First-principles data

intermetallic Mg4RhAu2Ag in R-3m
functional: optB88-vdW
N(E) within ~0.4 eV of E_F: 0.329 states/eV per atom

CdZn2Se2Te in P3m1
functional: SCAN+rVV10
remark: doubtful: it includes the strain energy of another functional's geometry
E_f: -0.60 eV per atom

intermetallic RhCo in I4_1/amd, (1 0 1) slab, film 13.0 angstroms in thickness
functional: HSE12s
computed band gap E_g: 0.00 eV

intermetallic SrPt2Cd4 in P4_2/mnm, neutral Sr on the Pt site, 28-atom supercell
functional: PBEsol
N(E) within ~0.4 eV of E_F: 0.380 states/eV per atom

scandium silver selenide ScAgSe2 in P-3m1
functional: r2SCAN
average volume per atom: 21.8 Å³ per atom

KMnCl3 in P4/mbm, (100) surface, 6.9 Å film
functional: HSE06
remark: not the ground state
computed band gap E_g: 4.44 eV

Pb2SSe in Cm, neutral H interstitial, 36-atom cell, from the pure elements
functional: r2SCAN
formation energy: 1.27 eV

barium strontium yttrium fluoride BaSrY2F10 in C2/m
functional: r²SCAN50
remark: doubtful: it includes the strain energy of another functional's geometry
energy of mixing ΔE_mix (reference states: SrYF5 and BaYF5, both in space group Immm): -9.260 meV/atom

AlIn3N3P in P3m1, (11-20) slab, film 8.9 angstroms in thickness
functional: HSE12
remark: doubtful: this k-mesh is coarse for a metal
ionization potential (IP): 5.15 eV

MoCu2Ru2Ni3 in Pmm2
functional: PBEsol
average volume per atom: 12.1 Å³ per atom

Sn3WS4Se4 in R3m, P substituting for S (next to 3 Sn), 1 out of 8
functional: PBEsol
substitution energy: 1.44 eV

Sn3Zr2S5Se5 in Cm, freestanding sheet, 1L
functional: HSE06+D3(BJ)
conduction band minimum below the vacuum level: 5.71 eV

lithium tin sulfide LiSnS2 in R-3m, (10-10) slab, film 6.5 angstroms in thickness
functional: WC
N(E) within ~0.2 eV of E_F: 0.207 states/eV per atom

SrIrZn2 in R-3m
functional: PBEsol
lowest Γ-point phonon frequency excluding acoustic modes (imaginary reported as negative): 54.91 cm-1

scandium manganese palladium germanide Sc3Mn2PdGe3 in Amm2, (0 1 0) slab, film 5.6 angstroms in thickness
functional: PBEsol+SOC
remark: not the ground state
N(E) within ~0.2 eV of E_F: 0.912 states/eV per atom
maximum spin magnetic moment on a single atom: 3.200 μB
max. abs. orbital moment on a single atom: 0.021 μB

gold thallium antimonide AuTlSb in Pna2_1, neutral missing Au atom (site 2 of 2), 24-atom cell, μ_i = μ_i(pure element)
functional: PBEsol
formation energy: 0.69 eV

K2HfH6 in P-62m, (10-10) surface, 5.4 Å film
functional: HSE06+BSE
binding energy of the lowest zero-momentum exciton: 1.479 eV
optical gap (lowest bright exciton): 2.366 eV

Ti4HfC2N3 in I4mm, Zr substituting for Hf, 1 out of 5
functional: r2SCAN
a: 3.072 Å
c lattice constant: 21.80 Å
average distance from the dopant site to its 6 nearest neighbors: 2.217 Å
ΔV/V (per-atom volumes): 0.210 %

CuUPO in P4/nmm, Mn substituting for Cu, 1 out of 8
functional: HISS
total magnetic moment per cell: 20.69 μB
maximum spin magnetic moment on a single atom: 3.595 μB

Mg3BN3 in P63/m
functional: PBEsol
lowest Γ-point phonon frequency excluding acoustic modes (imaginary reported as negative): 233.3 cm-1
average electronic part of the relative permittivity: 5.307
static refractive index n(0) averaged over directions: 2.304
linear birefringence (e-ray index minus o-ray index): -0.284

gallium aluminum arsenide Ga4Al3As7 in C2, neutral missing Al atom (site 1 of 2), 28-atom supercell
functional: PBEsol
average outward movement of the atoms coordinating the defect site: -0.292 Å
maximum displacement of a host atom from its unrelaxed position: 0.348 Å

Ga2In2P3As in Pm, Ge substituting for In (site 1 of 4), 1 out of 8
functional: r2SCAN
a: 7.054 Å
b-axis lattice constant: 4.027 Å
c lattice constant: 13.39 Å
average distance from the dopant site to its 4 nearest neighbors: 2.443 Å
ΔV/V (per-atom volumes): -0.698 %

TaNb4VC3 in P3m1, N substituting for C (next to 3 Nb and 3 V), 1 in 12
functional: LDA
remark: doubtful: it includes the strain energy of another functional's geometry
substitution energy: -2.39 eV

iron rhodium sulfide FeRh2S4 in I4_1/amd, Br substituting for S, 1 out of 16
functional: AM05
remark: doubtful: the run may have ended in a false, metastable or unconverged electronic or spin state
spin polarization near E_F: -8.46 %
total magnetic moment per cell: 2.49 μB